| Compound | Symmetry | Case | Theory | Remark | Result |
|---|---|---|---|---|---|
| hexagonal ScOsGe | P-62m, No. 189 | geometry optimized at the r²SCAN level | r²SCAN + Boltzmann transport with a constant mean free path | this method missed its lab check; a component's sign depends on the scattering that is assumed; may not be converged; the bands' parts of the mean Hall coefficient nearly cancel, so unequal scattering could change even its sign; so anisotropic that a polycrystal's value can lie far from the mean; numerically unsure, as it hardly conducts in one direction | ordinary Hall coefficient R_0 at 295 K in a weak field parallel to a (negative for electron-like carriers) -10.5 ×10⁻¹⁰ m³/C; low-field ordinary R_H (295 K, H ∥ c) 36.6 ×10⁻¹⁰ m³/C; direction-averaged initial slope dρ_H/dB of the ordinary Hall resistivity at 295 K (negative if electron-like) 5.22 ×10⁻¹⁰ m³/C |
| cubic Li₃Pb | Fm-3m, No. 225 | geometry optimized at the r²SCAN level | r²SCAN + Boltzmann transport with a constant mean free path | this method missed its lab check | ordinary low-field Hall coefficient R_H at 295 K (negative for electrons) 2.46 ×10⁻¹⁰ m³/C |
| FeB-type YNi | Pnma | r2SCAN structure, axes b < c < a | HSE06 + Boltzmann transport with a constant mean free path | the same calculation in r2SCAN missed its lab check; a component's sign depends on the scattering that is assumed; so anisotropic that a polycrystal's value can lie far from the mean | ordinary Hall coefficient R_0 at 295 K in a weak field parallel to a (negative for electron-like carriers) -0.649 ×10⁻¹⁰ m³/C; ordinary R_H (B ∥ b, B → 0, 295 K) -0.195 ×10⁻¹⁰ m³/C; low-field ordinary R_H (295 K, H ∥ c) 1.30 ×10⁻¹⁰ m³/C; direction-averaged initial slope dρ_H/dB of the ordinary Hall resistivity at 295 K (negative if electron-like) 0.153 ×10⁻¹⁰ m³/C |
| hexagonal SrAu₅ | P6/mmm, No. 191 | geometry optimized at the r²SCAN level | LAK + Boltzmann transport with a constant mean free path | the same calculation in r2SCAN missed its lab check | ordinary Hall coefficient R_0 at 295 K in a weak field parallel to a (negative for electron-like carriers) -1.96 ×10⁻¹⁰ m³/C; low-field ordinary R_H (295 K, H ∥ c) -4.14 ×10⁻¹⁰ m³/C; direction-averaged initial slope dρ_H/dB of the ordinary Hall resistivity at 295 K (negative if electron-like) -2.69 ×10⁻¹⁰ m³/C |
| YPd2Si | Pnma | r2SCAN structure, axes c < b < a | HSE06 + Boltzmann transport with a constant relaxation time | the same calculation in r2SCAN missed its lab check on Hall coefficients for a constant mean free path; so anisotropic that a polycrystal's value can lie far from the mean | ordinary Hall coefficient R_0 at 295 K in a weak field parallel to a (negative for electron-like carriers) -12.4 ×10⁻¹⁰ m³/C; ordinary R_H (B ∥ b, B → 0, 295 K) 1.92 ×10⁻¹⁰ m³/C; low-field ordinary R_H (295 K, H ∥ c) -6.04 ×10⁻¹⁰ m³/C; direction-averaged initial slope dρ_H/dB of the ordinary Hall resistivity at 295 K (negative if electron-like) -5.52 ×10⁻¹⁰ m³/C |
| hexagonal HfBe₅ | P6/mmm, No. 191 | geometry optimized at the r²SCAN level | PBEsol + Boltzmann transport with a constant mean free path | the same calculation in r2SCAN missed its lab check | ordinary Hall coefficient R_0 at 295 K in a weak field parallel to a (negative for electron-like carriers) 5.66 ×10⁻¹⁰ m³/C; low-field ordinary R_H (295 K, H ∥ c) 6.83 ×10⁻¹⁰ m³/C; direction-averaged initial slope dρ_H/dB of the ordinary Hall resistivity at 295 K (negative if electron-like) 6.05 ×10⁻¹⁰ m³/C |
| orthorhombic LuPd₂Si | Pnma, No. 62 | r2SCAN-relaxed structure, c < b < a | LAK + Boltzmann transport with a constant relaxation time | the same calculation in r2SCAN missed its lab check on Hall coefficients for a constant mean free path; so anisotropic that a polycrystal's value can lie far from the mean | ordinary Hall coefficient R_0 at 295 K in a weak field parallel to a (negative for electron-like carriers) -10.5 ×10⁻¹⁰ m³/C; ordinary R_H (B ∥ b, B → 0, 295 K) -2.84 ×10⁻¹⁰ m³/C; low-field ordinary R_H (295 K, H ∥ c) -4.42 ×10⁻¹⁰ m³/C; direction-averaged initial slope dρ_H/dB of the ordinary Hall resistivity at 295 K (negative if electron-like) -5.91 ×10⁻¹⁰ m³/C |
| LaRu3B2 | P6/mmm | r2SCAN structure | r²SCAN + SOC + Boltzmann transport with a constant mean free path | the same calculation in r2SCAN missed its lab check | ordinary Hall coefficient R_0 at 295 K in a weak field parallel to a (negative for electron-like carriers) 0.962 ×10⁻¹⁰ m³/C; low-field ordinary R_H (295 K, H ∥ c) 0.318 ×10⁻¹⁰ m³/C; direction-averaged initial slope dρ_H/dB of the ordinary Hall resistivity at 295 K (negative if electron-like) 0.747 ×10⁻¹⁰ m³/C |
| epsilon-TaN | P-62m, No. 189 | geometry optimized at the r²SCAN level | HSE06 + Boltzmann transport with a constant relaxation time | the same calculation in r2SCAN missed its lab check on Hall coefficients for a constant mean free path; the mean Hall coefficient's sign depends on the scattering that is assumed | ordinary Hall coefficient R_0 at 295 K in a weak field parallel to a (negative for electron-like carriers) 6.07 ×10⁻¹⁰ m³/C; low-field ordinary R_H (295 K, H ∥ c) -3.02 ×10⁻¹⁰ m³/C; direction-averaged initial slope dρ_H/dB of the ordinary Hall resistivity at 295 K (negative if electron-like) 3.04 ×10⁻¹⁰ m³/C |
| γ-ZrH | P42/mmc | - | r²SCAN + Boltzmann transport with electron-phonon scattering | this method missed its lab check on Hall coefficients for a constant mean free path; so anisotropic that a polycrystal's value can lie far from the mean | ordinary Hall coefficient R_0 at 295 K in a weak field parallel to a (negative for electron-like carriers) 0.475 ×10⁻¹⁰ m³/C; low-field ordinary R_H (295 K, H ∥ c) 2.22 ×10⁻¹⁰ m³/C; direction-averaged initial slope dρ_H/dB of the ordinary Hall resistivity at 295 K (negative if electron-like) 1.06 ×10⁻¹⁰ m³/C; phonon-limited μ_H at 295 K (from directional averages) 4.3 cm² V⁻¹ s⁻¹ |
| tetragonal Ta₂Si | I4/mcm, No. 140 | geometry optimized at the r²SCAN level | LAK + Boltzmann transport with a constant relaxation time | the same calculation in r2SCAN missed its lab check on Hall coefficients for a constant mean free path | ordinary Hall coefficient R_0 at 295 K in a weak field parallel to a (negative for electron-like carriers) -2.39 ×10⁻¹⁰ m³/C; low-field ordinary R_H (295 K, H ∥ c) -7.01 ×10⁻¹⁰ m³/C; direction-averaged initial slope dρ_H/dB of the ordinary Hall resistivity at 295 K (negative if electron-like) -3.93 ×10⁻¹⁰ m³/C |
| tetragonal HfH₂ | - | - | r²SCAN + Boltzmann transport with electron-phonon scattering | this method missed its lab check on Hall coefficients for a constant mean free path | ordinary Hall coefficient R_0 at 295 K in a weak field parallel to a (negative for electron-like carriers) -5.75 ×10⁻¹⁰ m³/C; low-field ordinary R_H (295 K, H ∥ c) -11.7 ×10⁻¹⁰ m³/C; direction-averaged initial slope dρ_H/dB of the ordinary Hall resistivity at 295 K (negative if electron-like) -7.74 ×10⁻¹⁰ m³/C; phonon-limited μ_H at 295 K (from directional averages) 59 cm² V⁻¹ s⁻¹ |
| rammelsbergite (NiAs₂) | Pnnm, No. 58 | r2SCAN-relaxed structure, c < a < b | PBEsol + Boltzmann transport with a constant mean free path | the same calculation in r2SCAN missed its lab check; the mean Hall coefficient's sign depends on the scattering that is assumed | ordinary Hall coefficient R_0 at 295 K in a weak field parallel to a (negative for electron-like carriers) 0.015 ×10⁻¹⁰ m³/C; ordinary R_H (B ∥ b, B → 0, 295 K) -0.611 ×10⁻¹⁰ m³/C; low-field ordinary R_H (295 K, H ∥ c) -1.99 ×10⁻¹⁰ m³/C; direction-averaged initial slope dρ_H/dB of the ordinary Hall resistivity at 295 K (negative if electron-like) -0.860 ×10⁻¹⁰ m³/C |
| tetragonal CoGa₃ | P4₂/mnm, No. 136 | geometry optimized at the r²SCAN level | LAK + Boltzmann transport with a constant mean free path | the same calculation in r2SCAN missed its lab check; the mean Hall coefficient's sign depends on the scattering that is assumed | ordinary Hall coefficient R_0 at 295 K in a weak field parallel to a (negative for electron-like carriers) 6.82 ×10⁻¹⁰ m³/C; low-field ordinary R_H (295 K, H ∥ c) -11.4 ×10⁻¹⁰ m³/C; direction-averaged initial slope dρ_H/dB of the ordinary Hall resistivity at 295 K (negative if electron-like) 0.738 ×10⁻¹⁰ m³/C |
| beta1-V₂H | - | at the r2SCAN equilibrium geometry, lattice constants ordered b < a < c | HSE06 + Boltzmann transport with a constant relaxation time | the same calculation in r2SCAN missed its lab check on Hall coefficients for a constant mean free path; the lattice has imaginary phonons at 295 K in one or more functionals | direction-averaged initial slope dρ_H/dB of the ordinary Hall resistivity at 295 K (negative if electron-like) 1.41 ×10⁻¹⁰ m³/C |
| C15 LaRh₂ | Fd-3m, No. 227 | geometry optimized at the r²SCAN level | HSE06 + Boltzmann transport with a constant relaxation time | the same calculation in r2SCAN missed its lab check on Hall coefficients for a constant mean free path | ordinary low-field Hall coefficient R_H at 295 K (negative for electrons) 2.08 ×10⁻¹⁰ m³/C |